Simulation summary

cubic BAs, Zn incorporated on the B sublattice, charge state -1, free-carrier scattering neglected, defect concentration 1 × 10²⁰ cm⁻³ by HSE06 (partly with r²SCAN force constants) + T-matrix and Boltzmann transport (remark: the same calculation in r2SCAN missed its lab check on dopants that give free carriers) → relative reduction in κph (300 K) 90 %, defect contribution to the thermal resistivity at 300 K 5.5 m K/kW
zinc-blende GeSi, B_{Ge}, ordered structure, -1 charge state, defect concentration 1×10²⁰ cm⁻³, electron-phonon scattering neglected by HSE06 (partly with r²SCAN force constants) + T-matrix and Boltzmann transport (remark: the same calculation in r2SCAN missed its lab check on dopants that give free carriers; the real, disordered material conducts heat much less well) → relative reduction in κph (300 K) 40 %, defect contribution to the thermal resistivity at 300 K 5.1 m K/kW
bixbyite In2O3 [Ia-3], Se on O's site, neutral, 1e20 defects/cm³ by PBEsol (partly with r²SCAN force constants) + T-matrix and Boltzmann transport (remark: the same calculation in r2SCAN missed its lab check) → relative reduction in κph (300 K) 21 %, defect contribution to the thermal resistivity at 300 K 21 m K/kW
diamond-cubic Ge [Fd-3m], interstitial C, charge +1, 1 unpaired electron, no free-carrier scattering, 1e20 defects/cm³ by r²SCAN + T-matrix and Boltzmann transport (remark: this method missed its lab check on dopants that give free carriers; leaves out scattering by the defect's spin or reorientation; rough, as its electronic state depends on the k-points) → relative reduction in κph (300 K) 43 %, defect contribution to the thermal resistivity at 300 K 12 m K/kW
w-aluminum nitride, C_{i}, direction-averaged, q = -2, n_def = 1e20 cm⁻³, carrier-phonon scattering not included by PBEsol (partly with r²SCAN force constants) + T-matrix and Boltzmann transport (remark: the same calculation in r2SCAN missed its lab check on dopants that give free carriers; the defect's scattering is probably a little low; from a small supercell, whose images affect the defect strongly) → relative reduction in κph (300 K) 60 %, defect contribution to the thermal resistivity at 300 K 4.8 m K/kW
β-gallium oxide, C_{Ga}, tetrahedral Ga site, +1 charge state, off-center C, free-carrier scattering neglected, defect concentration 1 × 10²⁰ cm⁻³, directionally averaged by r²SCAN + T-matrix and Boltzmann transport (remark: this method missed its lab check on dopants that give free carriers; the defect's scattering is probably a little low; probably a little high, from the phonon mesh) → relative reduction in κph (300 K) 19 %, defect contribution to the thermal resistivity at 300 K 13 m K/kW
monoclinic zirconia, B_{Zr}, defect charge -1, off-center B resembling an interstitial next to a vacancy, scattering by free carriers excluded, 1e20 defects per cm³, mean over crystal directions by PBEsol (partly with r²SCAN force constants) + T-matrix and Boltzmann transport (remark: the same calculation in r2SCAN missed its lab check on dopants that give free carriers; the defect's scattering is probably a little low; the host's anharmonic force constants fit less well than usual) → relative reduction in κph (300 K) 22 %, defect contribution to the thermal resistivity at 300 K 26 m K/kW
cubic diamond (carbon), Ni_{C}, net charge +1, 1 unpaired e⁻, 1E20 defects/cc, free-carrier scattering omitted by HSE06 (partly with r²SCAN force constants) + T-matrix and Boltzmann transport (remark: the same calculation in r2SCAN missed its lab check on dopants that give free carriers; leaves out scattering by the defect's spin or reorientation; rough, as its spin state depends on the k-points; rough, as a distortion around the defect is nearly unstable) → relative reduction in κph (300 K) 88 %, defect contribution to the thermal resistivity at 300 K 2.8 m K/kW
3C-silicon carbide [F-43m, #216], Be_{Si}, -2 charge state, 1 × 10²⁰ defects per cm³, excluding phonon scattering by free carriers by PBEsol (partly with r²SCAN force constants) + T-matrix and Boltzmann transport (remark: the same calculation in r2SCAN missed its lab check on dopants that give free carriers; the defect's scattering is probably a little low; the change in the bonds probably reaches beyond the atoms calculated) → relative reduction in κph (300 K) 23 %, defect contribution to the thermal resistivity at 300 K 0.63 m K/kW
indium gallium zinc oxide (ZnInGaO4) [R3m, #160], Be_{Ga}, ordered cell, q = -1, no phonon-electron scattering, n_def = 1e20 cm⁻³, isotropic average by PBEsol (partly with r²SCAN force constants) + T-matrix and Boltzmann transport (remark: the same calculation in r2SCAN missed its lab check on dopants that give free carriers; the defect's scattering is probably a little low; the real, disordered material conducts heat much less well; probably a little high, from the phonon mesh) → relative reduction in κph (300 K) 15 %, defect contribution to the thermal resistivity at 300 K 7.5 m K/kW
silicon-I, Bi_{Si}, +1 charge state, 1 × 10²⁰ defects per cm³, excluding phonon scattering by free carriers by PBEsol (partly with r²SCAN force constants) + T-matrix and Boltzmann transport (remark: the same calculation in r2SCAN missed its lab check on dopants that give free carriers; from a small supercell, whose images affect the defect strongly) → relative reduction in κph (300 K) 62 %, defect contribution to the thermal resistivity at 300 K 12 m K/kW
β-silicon nitride [P63/m, #176], P_{Si}, direction-averaged, q = +1, n_def = 1e20 cm⁻³, carrier-phonon scattering not included by r²SCAN + T-matrix and Boltzmann transport (remark: this method missed its lab check on dopants that give free carriers; the defect's scattering is probably a little low; this method makes the pure crystal's conductivity far too high; a defect's relative effect may be much too large) → relative reduction in κph (300 K) 8.1 %
ZB gallium arsenide, C_{Ga}, -1 charge state, 1 × 10²⁰ defects per cm³, excluding phonon scattering by free carriers by PBEsol (partly with r²SCAN force constants) + T-matrix and Boltzmann transport (remark: the same calculation in r2SCAN missed its lab check on dopants that give free carriers; the defect's scattering is probably a little low; from a small supercell, whose images affect the defect strongly; the force constants are rough) → relative reduction in κph (300 K) 36 %, defect contribution to the thermal resistivity at 300 K 16 m K/kW
α-alumina [R-3c, #167], Se_{O}, neutral defects, 1 × 10²⁰ cm⁻³, directionally averaged by HSE06 (partly with r²SCAN force constants) + T-matrix and Boltzmann transport (remark: the same calculation in r2SCAN missed its lab check) → relative reduction in κph (300 K) 28 %, defect contribution to the thermal resistivity at 300 K 11 m K/kW
zinc-blende InP [F-43m], F on P's site, charge +2, F relaxed off the site, no free-carrier scattering, 1e20 defects/cm³ by HSE06 (partly with r²SCAN force constants) + T-matrix and Boltzmann transport (remark: the same calculation in r2SCAN missed its lab check on dopants that give free carriers; the defect's scattering is probably a little low; rough, as a distortion around the defect is nearly unstable) → relative reduction in κph (300 K) 78 %, defect contribution to the thermal resistivity at 300 K 51 m K/kW
rutile tin dioxide [P42/mnm, #136], Ta_{Sn}, direction-averaged, q = +1, n_def = 1e20 cm⁻³, carrier-phonon scattering not included by PBEsol (partly with r²SCAN force constants) + T-matrix and Boltzmann transport (remark: the same calculation in r2SCAN missed its lab check on dopants that give free carriers; the defect's scattering is probably a little low) → relative reduction in κph (300 K) 20 %, defect contribution to the thermal resistivity at 300 K 6.7 m K/kW
monoclinic HfO2 [P21/c], Be on Hf's site, charge -2, Be relaxed off the site, like an interstitial beside a vacancy, no free-carrier scattering, 1e20 defects/cm³, averaged over directions by HSE06 (partly with r²SCAN force constants) + T-matrix and Boltzmann transport (remark: the same calculation in r2SCAN missed its lab check on dopants that give free carriers; the defect's scattering is probably a little low; the host's anharmonic force constants fit less well than usual) → relative reduction in κph (300 K) 24 %, defect contribution to the thermal resistivity at 300 K 24 m K/kW
wurtzite ZnO [P63mc], Hf on Zn's site, charge +2, no free-carrier scattering, 1e20 defects/cm³, averaged over directions by HSE06 (partly with r²SCAN force constants) + T-matrix and Boltzmann transport (remark: the same calculation in r2SCAN missed its lab check on dopants that give free carriers; the defect's scattering is probably a little low; the change in the bonds probably reaches beyond the atoms calculated) → relative reduction in κph (300 K) 49 %, defect contribution to the thermal resistivity at 300 K 17 m K/kW
wurtzite GaN [P63mc], H on N's site, neutral, H relaxed off the site, like an interstitial beside a vacancy, 1e20 defects/cm³, averaged over directions by r²SCAN + T-matrix and Boltzmann transport (remark: this method missed its lab check) → relative reduction in κph (300 K) 66 %, defect contribution to the thermal resistivity at 300 K 8.2 m K/kW
zinc-blende aluminum antimonide, As_{Al}, electrically neutral, 1x10^20 defects/cc by PBEsol (partly with r²SCAN force constants) + T-matrix and Boltzmann transport (remark: the same calculation in r2SCAN missed its lab check; from a small supercell, whose images affect the defect strongly) → relative reduction in κph (300 K) 58 %, defect contribution to the thermal resistivity at 300 K 34 m K/kW
zinc-blende BP [F-43m], Zr on B's site, charge +1, Zr relaxed off the site, no free-carrier scattering, 1e20 defects/cm³ by PBEsol (partly with r²SCAN force constants) + T-matrix and Boltzmann transport (remark: the same calculation in r2SCAN missed its lab check on dopants that give free carriers; from a small supercell, whose images affect the defect strongly) → relative reduction in κph (300 K) 76 %, defect contribution to the thermal resistivity at 300 K 6.3 m K/kW